First-principles data

1. hafnium oxide HfO<sub>2</sub> (No. 29), Sr<sub>Hf</sub>-Sr<sub>Hf</sub> complex, charge -1, spin 1/2, about C1 symmetry, nucleus: O with 1 O at 2.06 Å and 4 Hf at 2.14 to 2.29 Å, 2.06 Å from the atom with the most spin: PBEsol on HSE06 geometries (remark: the electron may be partly the host's own) Fermi contact hyperfine coupling a<sub>iso</sub> of ¹⁷O -61.8 MHz, anisotropic ¹⁷O hyperfine coupling constant b (A∥ = a + 2b) -53.6 MHz, ¹⁷O quadrupolar coupling constant C<sub>Q</sub> -5.22 MHz, ∫(ρ↑ − ρ↓) dV over the atom's Voronoi cell 0.339 electrons
2. m-ZrO<sub>2</sub>, C<sub>O</sub>-Ge<sub>Zr</sub> complex, charge +1, spin 1/2, on the O site with 4 Zr at a mean 2.21 Å, about C1 symmetry, nucleus: O with 1 C at 1.41 Å and 3 Zr at 2.15 to 2.43 Å, 1.41 Å from the atom with the most spin: HSE06 (remark: this charge is never the stable one) Fermi contact hyperfine coupling a<sub>iso</sub> of ¹⁷O -14.9 MHz, anisotropic ¹⁷O hyperfine coupling constant b (A∥ = a + 2b) -21.9 MHz, ¹⁷O quadrupolar coupling constant C<sub>Q</sub> -7.29 MHz, EFG asymmetry parameter η 0.36, ∫(ρ↑ − ρ↓) dV over the atom's Voronoi cell 0.123 electrons, l = 0 projected spin population in the atom's PAW sphere 0.002 electrons
3. alpha-Al2O3 (R-3c), Hf on Al's site next to interstitial O, charge 0, spin 1/2, about C1 symmetry, nucleus: O with 3 Al at 1.84 to 1.98 Å and 1 O at 1.88 Å, with the most spin: r²SCAN on HSE06 geometries (remark: this charge is never the stable one; in a test radical the isotropic part was over 25% off the all-electron value) Fermi contact hyperfine coupling a<sub>iso</sub> of ¹⁷O -88.1 MHz, anisotropic ¹⁷O hyperfine coupling constant b (A∥ = a + 2b) -89.6 MHz